Computed values

Formula  System  Theory  Remark  Result
a-HfO₂ (6.7 OH/nm²)  reaction OH* + MeSH → SMe* + H2O (MeSH = methanethiol), 1.19 nm² cell  r2SCAN+rVV10  this method missed its lab check on barriers; an unconfirmed saddle; one patch of a glass that a learned potential made; the saddle may be that of another motion  barrier height measured from the adsorbed state 0.40 eV; ΔE‡ relative to the separated reactants -0.46 eV
Au(111) whose terrace holds 0.9 F atoms per nm²  etch step *AuF2 + *F → AuF3(g) (the Au is an adatom, and takes F from the terrace), 1.16 nm² cell  rev-vdW-DF2//r2SCAN+rVV10  not checked against measurements  energy barrier 0.76 eV; reverse activation energy from the adsorbed products 0.16 eV; effective barrier including desorption, defined as the largest rise from any state to a later state 3.18 eV
β-Si₃N₄(0001) (OH: 6.0 nm⁻², NH: 6.0 nm⁻²)  etch step (*N)2(*NH)SiF + HF(g) + H2O(g) → (*N)2SiF2···*NH2 + H2O(g) (HF adding across the Si-N back bond (to *NH), with H2O as the proton's relay), 1.50 nm² cell  rev-vdW-DF2//r2SCAN+rVV10  r2SCAN+rVV10 missed its lab check on barriers; a higher saddle may lie on the way; a lower path may exist; the surface is metastable, as it has a lower form  barrier height ΔE‡ above the adsorbed pre-reaction complex 1.68 eV; saddle-point energy relative to the separated-reactant asymptote 0.56 eV; reverse activation energy relative to the adsorbed products 0.70 eV
(101)-oriented α-cristobalite SiO₂ with 4.9 single surface silanol groups per square nanometer  etch step (*O)Si(OH)3 + H3PO4(g) → *OH + Si(OH)3(OPO(OH)2)(g) (H3PO4 breaking the last Si-O back bond; once the site has reacted with 2 H2O), 1.63 nm² cell  HSE06-D3(BJ)//r2SCAN+rVV10 with a ωB97M-V cluster correction  r2SCAN+rVV10 missed its lab check on barriers  barrier height ΔE‡ above the adsorbed pre-reaction complex 1.93 eV; saddle-point energy relative to the separated-reactant asymptote 0.57 eV
amorphous Al2O3 with 7.2 OH per nm²  reaction C3H7Cl2Si* + H* → C3H8 + Cl2Si* at a full inhibitor layer of trichloro(propyl)silane (bound by Si(nPr)Cl3 + H* → SiC3H7Cl2* + HCl; 2.7 per nm²), 1.11 nm² cell  rev-vdW-DF2//r2SCAN+rVV10  r2SCAN+rVV10 missed its lab check on layers' densities and losses; a lower path may exist; one patch of a glass that a learned potential made; the saddle may be that of another motion; the slab has a lower form  reaction barrier 2.24 eV
Si(100)-(2×1), with one NH2 and one H on each dimer, and every NH2 on the same side of the row  reaction N-H* + AlMe2(OiPr) → N-AlMe(OiPr)* + CH4 (first ligand exchange), 1.18 nm² cell  HSE06-D3(BJ)//r2SCAN+rVV10 with a ωB97M-V cluster correction  r2SCAN+rVV10 missed its lab check on barriers  intrinsic activation energy (adsorbed state to transition state) 1.31 eV; saddle-point energy relative to the reactant asymptote -0.31 eV; reverse activation energy relative to the adsorbed products 1.35 eV
clean Si(001)-2×1, with its top three layers of Ge  reaction SiH3CH3(g) → SiH2CH3* + H* (dissociative adsorption) at the two atoms of one dimer (bare Ge and bare Ge), 2.36 nm² cell  HSE06-D3(BJ)//r2SCAN+rVV10  r2SCAN+rVV10 missed its lab check on barriers  ΔE‡ (from the adsorbed state) 0.65 eV; ΔETS with reactants at infinite separation as reference 0.07 eV; reverse reaction barrier 1.77 eV; overall kinetic barrier (largest cumulative energy climb between any state and a later one) 0.65 eV
OH-covered Cu₂O(100) (5.6 bridging OH per nm²), a model for native Cu oxide  reaction O-H* + HfCp(OMe)3 → O-Hf(C5H5)(OMe)2* + MeOH (HfCp(OMe)3 = (cyclopentadienyl)trimethoxohafnium), 1.43 nm² cell  optB88-vdW//r2SCAN+rVV10  r2SCAN+rVV10 missed its lab check on barriers  barrier height measured from the adsorbed state 0.21 eV; ΔE‡ relative to the separated reactants -1.02 eV
otherwise clean Si(001)-2×1 in which one C atom sits in the nearest like top site that has no bond to the site  reaction SiH2* → SiH* + H* (decomposition of an adsorbed fragment; the group's H moves to a surface Si atom that is bonded to its site) bridging neighbouring atoms of two dimers in one row (Si and Si), 2.36 nm² cell  RPBE//r2SCAN+rVV10  r2SCAN+rVV10 missed its lab check on barriers; a state with two lone dangling bonds may have a lower, spin-polarized form  activation energy Ea 0.74 eV; reverse reaction barrier 0.85 eV
pristine Mo(110)  reaction EtSH → SEt* + H* (by S-H scission; EtSH = ethanethiol), 1.12 nm² cell  r2SCAN+rVV10  this method missed its lab check on barriers  barrier height measured from the adsorbed state 0.15 eV; ΔE‡ relative to the separated reactants -1.77 eV
Ge(100)-(2×1) with H-Ge-Ge-H surface dimers  reaction Ge-H* + SiMe3(NMe2) → Ge-NMe2* + SiHMe3 (ligand's swap with surface hydrogen), 1.28 nm² cell  r2SCAN+rVV10  not checked against measurements  ΔE‡ (from the adsorbed state) 1.54 eV; ΔETS with reactants at infinite separation as reference 1.08 eV; reverse activation energy from the adsorbed products 1.02 eV; energetic span of the reaction path, desorption included (largest rise from any state to a later one) 1.54 eV
clean Si(001)-2×1, with one Sn atom just under the site  reaction SiH3CH3(g) → SiH2CH3* + H* (dissociative adsorption) at the two atoms of one dimer (bare Si and bare Si), 2.36 nm² cell  HSE06-D3(BJ)//r2SCAN+rVV10  r2SCAN+rVV10 missed its lab check on barriers  ΔE‡ (from the adsorbed state) 0.36 eV; ΔETS with reactants at infinite separation as reference -0.38 eV; reverse reaction barrier 2.02 eV; overall kinetic barrier (largest cumulative energy climb between any state and a later one) 0.36 eV
a-Ta₂O₅ with 4.7 OH/nm²  reaction O-H* + O-Hf(NMe2)3* → (O)2Hf(NMe2)2* + HNMe2 (later ligand exchange; following O-H* + Hf(NMe2)4 → O-Hf(NMe2)3* + HNMe2; the grafted Hf is bonded to one O and one OH of the surface), 1.27 nm² cell  rev-vdW-DF2//r2SCAN+rVV10  r2SCAN+rVV10 missed its lab check on barriers; one patch of a glass that a learned potential made  activation barrier relative to the start of the reaction pathway 0.74 eV; reverse activation energy from the adsorbed products 1.20 eV; energetic span of the reaction path, desorption included (largest rise from any state to a later one) 1.62 eV
pristine (100) surface of TiN  reaction SiMe2(NMe2)2 → C6H17N2Si* + H* (by C-H scission, with the H going to the surface's N; SiMe2(NMe2)2 = bis(dimethylamino)dimethylsilane), 1.16 nm² cell  optB88-vdW//r2SCAN+rVV10  r2SCAN+rVV10 missed its lab check on barriers  barrier height measured from the adsorbed state 1.40 eV; ΔE‡ relative to the separated reactants 0.00 eV
pristine Rh(111) surface  reaction Co(C5H5)(CO)* → Co(C5H5)* + CO* (further dissociation; following CoCp(CO)2 → Co(C5H5)(CO)* + CO*; the grafted Co is bonded to three Rh of the surface), 0.99 nm² cell  rev-vdW-DF2//r2SCAN+rVV10  not checked against measurements; its electronic state is in doubt; r2SCAN+rVV10's magnetism here may be an artefact  activation energy Ea 0.26 eV; reverse reaction barrier 0.37 eV
AlN(0001) with 0.75 ML NH₂ + 0.25 ML NH₃ on the surface Al atoms  reaction N-H* + Ru(EtCp)(NC4H4) → N-Ru(NC4H4)* + EtCpH (Ru(EtCp)(NC4H4) = (ethylcyclopentadienyl)(pyrrolyl)ruthenium), 1.00 nm² cell  rev-vdW-DF2//r2SCAN+rVV10  r2SCAN+rVV10 missed its lab check on barriers; a higher saddle may lie on the way; a lower path may exist; crowded by its periodic images; the polar slab has an unscreened field  barrier height measured from the adsorbed state 2.56 eV; ΔE‡ relative to the separated reactants 1.85 eV
GaN(10-10) (clean surface)  etch step CH3Cl(g) → CH3 (on 1 N) + Cl (on 1 Ga) (CH3Cl breaking its C-Cl bond), 0.99 nm² cell  r2SCAN+rVV10  not checked against measurements  barrier height ΔE‡ above the adsorbed pre-reaction complex 1.37 eV; saddle-point energy relative to the separated-reactant asymptote 0.53 eV; activation energy of the reverse reaction 3.05 eV